When Ge substituting for Ga in BaLaGaO4 (space group P212121) (1 in 4) is calculated with PBE, the lattice constant a is 5.970 angstrom, the cell parameter along the b axis is 7.295 angstrom, the c is 10.12 angstrom, the mean distance between the dopant and its 4 nearest neighbours is 1.917 angstrom and the volume change per atom is -0.351 %.
We ran PBEsol on N substituting for O (next to 2 Ge and 1 Si) in ordered Ge0.5Si0.5O2 (space group P-421m) (12.5% N) and found that its lattice constant a is 4.321 angstrom, its c is 5.634 angstrom, its mean distance between the dopant and its 3 nearest neighbours is 1.869 angstrom and its volume change per atom is 1.686 %.